DFT results

- NbCo5Ga4 in P4/mmm: r²SCAN nearest neighbours (Co–Ga) 2.47 Å, nearest neighbours (Nb–Co) 2.66 Å
- C10H22N2O4Zn in C2/c: r²SCAN+rVV10 nearest neighbours (H–C) 1.09 Å, nearest neighbours (C–O) 1.24 Å, nearest neighbours (N–C) 1.47 Å, nearest neighbours (Zn–O) 1.97 Å
- Ag6S2F in C2/m, no. 12: r²SCAN nearest neighbours (Ag–F) 2.50 Å, nearest neighbours (Ag–S) 2.63 Å
- C7H6N6O2 in P-1, no. 2: r²SCAN+rVV10 nearest neighbours (H–N) 1.02 Å, nearest neighbours (C–H) 1.08 Å, nearest neighbours (O–N) 1.22 Å, nearest neighbours (N–N) 1.27 Å, nearest neighbours (C–N) 1.33 Å, nearest neighbours (C–C) 1.38 Å
- K3Cu2CoF9 in P4/mmm, no. 123: r²SCAN+U nearest neighbours (Cu–F) 1.91 Å, nearest neighbours (Co–F) 2.02 Å, nearest neighbours (K–F) 2.79 Å
- RhI2Br in C2/m, no. 12: r²SCAN+rVV10 nearest neighbours (Rh–Br) 2.53 Å, nearest neighbours (Rh–I) 2.64 Å
- Rb2USb3O12 in R-3m, no. 166: r²SCAN nearest neighbours (Sb–O) 1.96 Å, nearest neighbours (U–O) 2.06 Å, nearest neighbours (Rb–O) 3.05 Å
- Nb4C2AsS in P-6m2, no. 187: r²SCAN nearest neighbours (Nb–C) 2.22 Å, nearest neighbours (Nb–S) 2.62 Å, nearest neighbours (Nb–As) 2.68 Å